DFT results

near-interface oxygen vacancy at SiO2/4H-SiC(1-100), 1.3 Å into the amorphous SiO2 from interface 1, at a site bonded to 2 Si / DFT-HSE06 (remark: one site in one model; shallow levels aren't counted) / equilibrium defect charge for any Fermi-level position in the band gap of 4H-SiC 0.00 e